Simulation summary

## CaCu6Sn6 (space group Immm)
r2SCAN results
absorption cross section per unit volume of a small sphere in water from 400 to 700 nm: 11 μm²/μm³
absorption cross section per unit volume of a small sphere in water from 700 to 1350 nm: 2.9 μm²/μm³

## magnesium indium sulfide (space group I4̄2m)
r2SCAN+rVV10 results
average atomic basin volume of magnesium from Bader analysis: 6.3 Å3
average atomic basin volume of indium from Bader analysis: 18.8 Å3
average atomic basin volume of sulfur from Bader analysis: 32.5 Å3

## CoFeSe2 (space group P-4m2)
r2SCAN+rVV10 results
stiffness coefficient c11: 83.4 GPa
stiffness coefficient c12: 20.3 GPa
stiffness coefficient c13: 15.3 GPa
stiffness coefficient c33: 31.0 GPa
stiffness coefficient c44: 14.5 GPa
stiffness coefficient c66: 31.3 GPa

## La₄RhPd₃ (space group Pmm2)
r2SCAN results
B_0: 73 GPa

## Pb₅SeS₄ (space group I4/mmm)
r2SCAN+rVV10 results
theoretical direct gap E_g,dir with spin-orbit coupling included: 0.05 eV

## Mg₃Pt₂Si₂ (space group Pbcm)
r2SCAN results
theoretical band gap including spin-orbit coupling: 0.00 eV

## HfMn₃Pt₁₂ (space group P4/mmm)
r2SCAN results
density of electronic states at ε_F: 0.69 per eV per atom

## CaInGa₄ (space group P6/mmm)
r2SCAN results
per-atom electron population of the occupied Ga(4p) states: 2.2
normalized first moment of the occupied Ga 4p projected density of states about E_F: -3.44 eV

## NbBO4 (space group I-4)
r2SCAN results
size of the B NMR quadrupolar coupling C_Q: 0.0073 MHz
max. NQR freq. (B): 0.0037 MHz
V_zz at the O nucleus: 7.01 ×10²¹ V/m²
(V_xx − V_yy)/V_zz at the O site: 0.06
size of the O NMR quadrupolar coupling C_Q: 4.34 MHz
max. NQR freq. (O): 1.30 MHz

## BaMn₂(PO₄)₂ (space group R3̄)
r2SCAN+U results
V_zz at the Ba nucleus: 7.88 ×10²¹ V/m²
(V_xx − V_yy)/V_zz at the Ba site: 0.00
size of the Ba NMR quadrupolar coupling C_Q: 45.0 MHz
max. NQR freq. (Ba): 22.5 MHz
V_zz at the Mn nucleus: -0.94 ×10²¹ V/m²
(V_xx − V_yy)/V_zz at the Mn site: 0.00

## CaLa₂Cu₂Al₇ (space group R3̄m)
r2SCAN results
Drude plasma frequency: 4.13 eV
rms electron group velocity at E_F: 5.72 ×10⁵ m/s
ρλ: 17.4 ×10⁻¹⁶ Ω m²
minimum plasma energy ħω_p: 3.62 eV
max. plasma freq.: 4.36 eV
ρλ product along the best axis: 15.3 ×10⁻¹⁶ Ω m²

## CaAu₂Sn (space group Fm3̄m)
r2SCAN results
theoretical band gap including spin-orbit coupling: 0.00 eV

## Ag₅Br₅Cl₂ (space group P1̄)
r2SCAN+rVV10 results
per-atom electron population of the occupied Ag(4d) states: 9.8
normalized first moment of the occupied Ag 4d projected density of states about E_F: -2.88 eV
per-atom electron population of the occupied Br(4p) states: 5.4
normalized first moment of the occupied Br 4p projected density of states about E_F: -2.76 eV
per-atom electron population of the occupied Cl(3p) states: 5.6
normalized first moment of the occupied Cl 3p projected density of states about E_F: -2.63 eV

## Tl₃Y₂SbSe₆ (space group C2/m)
r2SCAN+rVV10 results
electron density-of-states effective mass: 0.28 m0
electron effective density of states (Nc) at 300 K: 3.6e+18 cm⁻³
energy distance from the lowest conduction band to the next: 0.92 eV
m_h: 0.41 m0
density of states effective mass of holes: 0.42 m0
effective density of states in the valence band at 300 K: 6.9e+18 cm⁻³

## Ba₂Ni (space group P6₃mc)
r2SCAN+rVV10 results
average Bader charge of Ba: 0.72 e
average Bader charge of Ni: -1.44 e

## La₂AsS (space group R3̄m)
r2SCAN+rVV10 results
λ at the reflectance dip: 390 nm
reflectivity at the dip wavelength: 24 %